First-principles data

We ran r2SCAN+rVV10 on the palladium scandium aluminum telluride PdScAlTe5 (P-1) and found that its density is 5.93 g/cm³, its decomposition energy ΔE_d (compound minus competing phases) is 131 meV per atom, its cohesive energy is 3.73 eV atom⁻¹ and its density of states at the Fermi energy is 0.26 per eV per atom.

We ran DFT-r2SCAN on kyanite (Al2SiO5) and found that its density is 3.67 g/cm³, its decomposition energy ΔE_d (compound minus competing phases) is -6 meV per atom and its cohesive energy is 6.46 eV atom⁻¹. Measurements on it find a density of 3.6 g/cm³ (kyanite, from specific gravity).

When VCu2Zn intermetallic (Imm2) is calculated with DFT-r2SCAN, the density is 8.16 g/cm³, the decomposition energy ΔE_d (compound minus competing phases) is 10 meV per atom, the cohesive energy is 3.54 eV atom⁻¹ and the density of states at the Fermi energy is 0.41 per eV per atom.

When the yttrium niobium oxide YNb3O6 (Immm) is calculated with DFT-r2SCAN, the density is 6.26 g/cm³, the decomposition energy ΔE_d (compound minus competing phases) is 87 meV per atom and the cohesive energy is 6.95 eV atom⁻¹.

We ran r2SCAN+rVV10 on Sc4As2S3 (Cm) and found that its density is 3.72 g/cm³, its decomposition energy ΔE_d (compound minus competing phases) is 35 meV per atom, its cohesive energy is 5.49 eV atom⁻¹ and its density of states at the Fermi energy is 0.01 per eV per atom.

When orthorhombic MoCaO3 is calculated with r2SCAN+rVV10, the density is 5.21 g/cm³, the decomposition energy ΔE_d (compound minus competing phases) is 28 meV per atom, the cohesive energy is 6.02 eV atom⁻¹ and the density of states at the Fermi energy is 0.26 per eV per atom. Experiment gives MoCaO3 (Pnma) a density of 5.171 g/cm³ (perovskite type, X-ray cell volume).

When SbSe3 (R-3) is calculated with r2SCAN+rVV10, the density is 5.18 g/cm³, the decomposition energy ΔE_d (compound minus competing phases) is 137 meV per atom and the cohesive energy is 2.77 eV atom⁻¹.

When MnAlSi (I4mm) is calculated with DFT-r2SCAN, the density is 5.08 g/cm³, the decomposition energy ΔE_d (compound minus competing phases) is 37 meV per atom, the cohesive energy is 4.11 eV atom⁻¹ and the density of states at the Fermi energy is 0.11 per eV per atom.

When NbP2 (P21/c) (no spin) is calculated with r2SCAN+rVV10, the density is 5.35 g/cm³, the cohesive energy is 5.21 eV atom⁻¹ and the density of states at the Fermi energy is 0.234 per eV per atom. Experimentally, NbP2 (C2/m) has a density of 5.392 g/cm³ (X-ray).

When MoV2ScMgN5 (P63mc) is calculated with DFT-PBEsol, the density is 5.97 g/cm³, the decomposition energy ΔE_d (compound minus competing phases) is 128 meV per atom and the density of states at the Fermi energy is 0.39 per eV per atom.

We ran DFT-r2SCAN on Mo (P4132) (no spin) and found that its density is 9.90 g/cm³, its cohesive energy is 5.27 eV atom⁻¹ and its density of states at the Fermi energy is 0.816 per eV per atom. Experimentally, Mo (Im-3m) has a density of 10.22 g/cm³ (at STP) and a cohesive energy of 6.82 eV per atom (0 K).

We ran DFT-r2SCAN on ZrMoGa3 intermetallic (C2) and found that its density is 8.10 g/cm³, its decomposition energy ΔE_d (compound minus competing phases) is 101 meV per atom, its cohesive energy is 4.33 eV atom⁻¹ and its density of states at the Fermi energy is 0.44 per eV per atom.